DFT results

Q: What does HSE06+D3(BJ) give for an O vacancy with added 2 F near the interface of amorphous Al2O3 on SnO(001) (2.7 Å into the SnO from interface 1) (remark: one site in one model; includes a wider rearrangement of the stack; a lower state of another sort isn't counted; its depth differs with its charge; not checked against measurements)?
A: The passivation energy ΔE_pass w.r.t. molecular F2 at EF − E_VBM = Eg/2 in SnO (< 0 if exothermic) is -6.93 eV and the passivation reaction energy (negative if exothermic) from 2 HF, releasing H2 (Fermi level at mid-gap of SnO) is -1.12 eV.

Q: What does r2SCAN give for a Si dangling bond (backed by two Si and one Ge) with added F near the interface of HfO2/SiO2 on Si0.5Ge0.5(001) strained to Si (0.6 Å into the Si0.5Ge0.5 from interface 4, the lower (001) face of Si0.5Ge0.5 against SiO2) (remark: one site in one model; the site was built around H, so may be tight; a lower structure may be missing; not checked against measurements)?
A: The passivation energy ΔE_pass w.r.t. molecular F2 at EF − E_VBM = Eg/2 in Si0.5Ge0.5 (< 0 if exothermic) is -4.53 eV and the reaction energy of passivation by HF with 1/2 H2 released (negative if exothermic), EF at mid-gap of Si0.5Ge0.5 is -1.72 eV.

Q: What does HSE06 give for F at an O vacancy near the interface of SiO2 with relaxed Si0.25Ge0.75(001) (0.0 Å into the a-SiO2 from interface 1) (remark: one site in one model; its depth differs with its charge; not checked against measurements)?
A: The passivation energy ΔE_pass w.r.t. molecular F2 at EF − E_VBM = Eg/2 in Si0.25Ge0.75 (< 0 if exothermic) is -2.95 eV and the reaction energy of passivation by HF with 1/2 H2 released (negative if exothermic), EF at mid-gap of Si0.25Ge0.75 is -0.04 eV.

Q: What does r2SCAN give for an O vacancy with added 2 F near the interface of HfO2 on Ge(001) (0.4 Å into the amorphous HfO2 from interface 1, the upper (001) face of Ge against HfO2) (remark: one site in one model; includes a wider rearrangement of the stack; not checked against measurements)?
A: The passivation reaction energy ΔEr (products minus reactants, F2 molecules as the atom reservoir, EF at mid-gap of Ge) is -8.74 eV and the passivation reaction energy (negative if exothermic) from 2 HF, releasing H2 (Fermi level at mid-gap of Ge) is -3.10 eV.

Q: What does HISS give for a Si dangling bond (backed by three Si, a centre of the Pb family) with added F near the interface of Si(110) topped by SiO2 and then HfO2 (depth 0.6 Å in the Si, lower (110) face against SiO2, interface 4) (remark: one site in one model; the site was built around H, so may be tight; a lower structure may be missing; not checked against measurements)?
A: The passivation reaction energy ΔEr (products minus reactants, F2 molecules as the atom reservoir, EF at mid-gap of Si) is -5.07 eV and the reaction energy for passivation by HF with release of 1/2 H2 (EF at Si mid-gap, negative = exothermic) is -2.03 eV.

Q: What does HISS give for a silicon dangling bond back-bonded to three N atoms with an F atom added, near the interface of Si3N4 on the polar faces of Al0.25Ga0.75N (5.1 Å deep in a-Si3N4 on N-face Al0.25Ga0.75N (000-1), interface 2) (remark: one site in one model; the site was built around H, so may be tight; a lower structure may be missing; not checked against measurements)?
A: The passivation energy ΔE_pass w.r.t. molecular F2 at EF − E_VBM = Eg/2 in Al0.25Ga0.75N (< 0 if exothermic) is -6.03 eV and the reaction energy of passivation by HF with 1/2 H2 released (negative if exothermic), EF at mid-gap of Al0.25Ga0.75N is -2.99 eV.